First-principles data

| formula | symmetry | system | functional | remark | result |
|---|---|---|---|---|---|
| HfZrO4 | Pc | F on O's site next to F on O's site, polar orthorhombic phase, Hf and Zr in alternate (001) planes, charge -1, spin 1/2, on the O site with 1 Hf and 2 Zr at a mean 2.11 Å and the O site with 1 Hf and 2 Zr at a mean 2.11 Å, about C1 symmetry, nucleus: Hf with 7 O at 2.04 to 2.23 Å, 3.5 Å from the atom with the most spin | HSE06 hybrid DFT | this charge is never the stable one | net spin within the atom's Voronoi cell 0.058 electrons; net p-electron spin within the atom's projector augmented-wave sphere 0.001 electrons; integrated d spin density inside the atomic PAW sphere 0.040 electrons |
| H₂O₂/GaN(101̄0) adsorption system with a bare substrate | - | coverage 1.01 per nm², reacted: split into O2H (on Ga) and H (on N), 1 O-H bond opened | ωB97M-V//r²SCAN+rVV10 | not checked against measurements; other products may be lower | E_ads for reactive adsorption from the gas phase (negative if exothermic) -2.95 eV |
| solution-phase [Ru(NH₃)₃(H₂O)₄]⁴⁺ in H2O | - | singlet capped-trigonal-prismatic complex | ωB97M-V/SMD//B3LYP-D4 with no outer waters | - | energy of the highest occupied molecular orbital -12.043 eV; orbital energy of the possibly diffuse LUMO -1.982 eV; Gibbs energy of solvation in a continuum solvent -3305.2 kJ mol⁻¹; total dipole moment (COM origin) 1.14 D |
| the reaction Ir(CH2CH)* → Ir* + CH2CH* on Ir(100) | - | - | optB88-vdW//rev-vdW-DF2 | the same calculation in rev-vdW-DF2 missed its lab check | reaction barrier measured from the adsorbed reactant 0.49 eV |
| bare monoclinic ZrO2(-111) | - | Cl atom (in Cl5W; bonded to W; Cl-W 2.27 Å; one of 2 alike) of reacted WCl6 (split into Cl5W (on O and Zr) and Cl (on Zr)), coverage 0.75 per nm² | r²SCAN ΔSCF on r²SCAN+rVV10 geometries | its lab check passed, but had no case like this; other products may be lower; less sure, as electrons probably drifted into a level that the hole pulls down | BE(Cl 2p3/2) relative to E_vac of the surface prior to adsorption (single-line experimental calibration) 204.62 eV |
| bare NiSi(010), in the setting Pnma, whose b is the shortest axis | - | C atom (bonded to H, O and 2 C) of intact adsorbed AlMe2(OiPr), coverage 0.44 per nm² | RPBE ΔSCF on r²SCAN+rVV10 geometries | its lab check passed, but had no case like this; the thin slab distorts; the surface is metastable, as it has a lower form; at best metastable, as a reacted form is lower | binding energy of the C 1s photoemission line (zero at the Fermi level, calibrated using one measured line) 286.64 eV |
| fluorinated monoclinic HfO₂ ((1̄11) face) with 18.3 F per nm², after substitution of 2 F for O at 2.3 per nm² | - | one impact of a neutral 25 eV Ar atom, normally incident, aimed 1.32 Å from F at height 1.0 Å and 0.56 Å from Hf at depth 0.5 Å, substrate temperature 0 K, depths relative to the highest substrate atom, negative above it | r²SCAN molecular dynamics | one trajectory, not a mean | distance from the projectile to the nearest atom at 38.1 fs 1.93 Å; distance from the projectile to the nearest atom at 47.1 fs 2.43 Å; distance from the projectile to the nearest atom at 56 fs 2.66 Å; distance from the projectile to the nearest atom at 64.8 fs 3.06 Å; distance from the projectile to the nearest atom at 73.6 fs 3.58 Å |
| InGaZnO4 (R3m) with I on 1.56% of the O sites (7.7×10²⁰ cm⁻³) | - | crystal with Ga and Zn in separate layers, periodic array of neutral dopants, site beside 1 Ga and 3 Zn, at the undoped r2SCAN lattice, no spin-orbit coupling | TASK on r²SCAN geometries | the same calculation in HSE06 missed its lab check | rigid-band blue shift of the absorption edge of the undoped host at the same electron density 0.922 eV; optical effective mass of the undoped host in the rigid-band approximation at the same electron concentration 0.402 m_0; ħω_p (unscreened, undoped host in the RBA, equal electron density) 1.62 eV |